Crystal & Space group & Case & Method & Remark & Result \\
\hline
oxygen vacancy near the a-La2O3/a-SiO2 interface & - & 4.0 Å into the amorphous La2O3 from interface 2, at a site bonded to 4 La & HSE06 & one site in one model; the glass itself may hold the carrier; the defect moves or rebonds away from this site; not converged with the cell's size; a lower structure may be missing; this method missed its lab check; includes rebonding & mass-weighted distortion ΔQ (+2/0) 32.9 amu^½ Å \\
a-SiO2 with 4.1 OH/nm² & - & reaction O-H* + O-NbCl4* → (O)2NbCl3* + HCl (later ligand exchange; following O-H* + NbCl5 → O-NbCl4* + HCl; the grafted Nb is bonded to one O and one OH of the surface), 1.45 nm² cell & transition-state theory on ωB97M-V//r²SCAN+rVV10 & r2SCAN+rVV10 missed its lab check on barriers; a higher saddle may lie on the way; one patch of a glass that a learned potential made; the products lie above the transition state & lg(k/s⁻¹) at 100 °C 5.1; lg(k/s⁻¹) at 200 °C 6.7; lg(k/s⁻¹) at 300 °C 7.6; lg(k/s⁻¹) at 400 °C 8.3 \\
gas-phase oxidative addition Ir(EtCp) + HBr → IrH(EtCp)Br & - & - & PBE0-D3(BJ)//ωB97X-D3(BJ) & the same calculation in ωB97M-V missed its lab check on transition metals' reaction enthalpies; strong spin-orbit coupling is left out & enthalpy of reaction at 298 K -370.6 kJ mol⁻¹ \\
Ge grain-boundary diffusion in the (10-12)[1-210] symmetric tilt GB of HCP Ru & - & - & PBEsol & the same calculation in r2SCAN missed its lab check & total activation energy for diffusion along [1-210] 3.61 eV; total activation energy for diffusion along [10-1-1] 4.12 eV \\
4H-SiC & P63mc & P on C's site next to P on Si's site, on the hexagonal site of C and the quasi-cubic site of Si, net spin 1 μB at charge +1 and 0 μB at charge 0 & DD-r²SCAN + one-dimensional multiphonon theory with HSE06 coupling & one charge is never the lowest (negative U); from an extrapolated curve; near or past the s-wave limit, so it only shows fast capture; such values missed their lab check badly, and real capture can be far faster & direct non-radiative multiphonon capture cross-section for electrons at 300 K, defect initially in charge state +1 1e-13 cm² \\
C & Fd-3m, #227 & Pd substitutional, charge -2, spin 1, about C3v symmetry, nucleus: C with 3 C at 1.47 to 1.49 Å and 1 Pd at 1.88 Å, 1.88 Å from the atom with the most spin, mean of 3 alike & PBEsol on HSE06 geometries & - & ¹³C isotropic hyperfine parameter a_iso 8.94 MHz; ¹³C anisotropic hyperfine parameter b (A∥ = a + 2b) 14.5 MHz; net unpaired spin inside the atomic Voronoi polyhedron 0.240 electrons \\
bond scission in HCOOH* to give HCO* and OH* on Ir(211) with a pre-existing CH2CHCH2 adlayer of density 1.8 nm⁻² & - & 1.09 nm² cell & harmonic transition-state theory on optB88-vdW//rev-vdW-DF2 & the same calculation in rev-vdW-DF2 missed its lab check on clean surfaces' barriers; any barrier to entering the layer is left out & log10(reaction probability per collision from the gas) at 300 °C, site blocking by the layer ignored -0.1 \\
amorphous Ga-Zn-O with Ga:Zn = 5:1 & - & O atom (bonded to 2 Ga at 1.77 to 1.80 Å), defect-free, quenched sample 7 & r²SCAN with semicore states & such values missed their lab check; a learned potential made the glass & ¹⁷O quadrupolar coupling constant C_Q -4.82 MHz \\
Pd2Si & P-62m, #189 & Cd-on-Si substitution, the lowest of the inequivalent sites & r2SCAN & - & net Bader charge of cadmium 0.43 e; local magnetic moment on Cd 0 μB; Ω_rel 9.3 Å3; nearest Cd–Pd separation 2.62 Å; nearest Cd–Si separation 3.33 Å \\
Pd2Al3 & P-3m1, #164 & unsupported 1.48-nm-thick nanosheet with (11-20) faces, made, 7 atomic layers & PBEsol + non-self-consistent spin-orbit coupling on rescaled r²SCAN geometries & - & g(EF), electronic density of states per atom at the Fermi level 0.360 states/(eV atom) \\
amorphous InGaZnO4 (cooled at 270 K/ps) & - & O atom (neighbours Ga at 1.95 Å (which has 5 O), Zn at 2.02 Å (5 O), Zn at 2.04 Å (4 O), In at 2.25 Å (5 O)), defect-free, quenched sample 5, 1 eV broadening, energy scale calibrated to ZnO's measured peak & LAK with a full core hole on r²SCAN geometries & such values missed their lab check; a learned potential made the glass & photon energy at which the O K-edge absorption cross section first reaches 0.25 Mb 531.79 eV; O K-edge XAS centroid (528–548 eV) 538.69 eV; energy position of peak 1 of 3 in the O K-edge X-ray absorption near-edge structure 533.6 eV; energy of the 2nd of 3 maxima in the oxygen K-edge X-ray absorption spectrum 538.4 eV; O K-edge XAS peak energy E_peak (3rd of 3) 541.8 eV \\
monoclinic ZrO2 & P21/c & vanadium (V, which isn't a vacancy) on Zr's site, charge -2, spin 3/2, about C1 symmetry, nucleus: V with 6 O at 2.05 to 2.30 Å, part of the defect and with the most spin & DD-PBE0 on HSE06 geometries & transition-metal guests' couplings missed their lab check; the orbital term is left out, and may be large & isotropic ⁵¹V hyperfine coupling constant -142 MHz; dipolar ⁵¹V hyperfine coupling T (A∥ = a_iso + 2T) 5.21 MHz \\
hydroxylated rutile-phase SnO2(110) with 4.7 on-top OH and 4.7 bridging OH per square nanometre & - & Cl atom (in Cl3Ti; bonded to Ti; accepting 2 H bonds from O) of the adsorbed product of the step O-H* + TiCl4 → O-TiCl3* + HCl, coverage 0.78 per nm² & PBEsol ΔSCF on r²SCAN+rVV10 geometries & not checked against measurements; the product may have lower forms & Cl 2p3/2 BE shift (reference: Cl attached to Ti in TiCl4 vapor) -2.33 eV \\
interstitial H in amorphous In-Al-Zn-O with an In:Al:Zn atomic ratio of 3:1:2 & - & charge -1, with H bonded to In at 1.84 Å, Zn at 2.05 Å, and 2.37 Å from the nearest O & r2SCAN & a learned potential made the glass; this method's wavenumbers just missed their lab check & maximum harmonic vibrational wavenumber of H 1530 cm-1; q_Bader(H) -0.48 e \\
m-HfO2 & - & pair made of a Ti-on-Hf substitution and a F-on-O substitution, charge 0, spin 1/2, on the O site with 3 Hf at a mean 2.08 Å, about C1 symmetry, nucleus: O with 1 Ti at 2.10 Å and 3 Hf at 2.13 to 2.23 Å, 2.1 Å from the atom with the most spin & HSE06 & - & isotropic part of the ¹⁷O hyperfine tensor 2.63 MHz; anisotropic ¹⁷O hyperfine coupling constant b (A∥ = a + 2b) -2.11 MHz; e²qQ/h for ¹⁷O -0.99 MHz; electric field gradient asymmetry parameter 0.83; net unpaired spin inside the atomic Voronoi polyhedron 0.015 electrons; integrated p spin density inside the atomic PAW sphere 0.002 electrons \\
Si-C bond scission of SiF3-C6H5 by water in aqueous solution (cluster model of an as-made or plasma-exposed low-k film) & - & 3 further explicit waters, in pure water, an alternative to the lowest path found, associative path & r²SCAN-D4/SMD//B3LYP-D4 & this method missed its lab check & Gibbs energy of activation at 25 °C taken as the largest increase from the reactants or any preceding minimum 100.4 kJ mol⁻¹ \\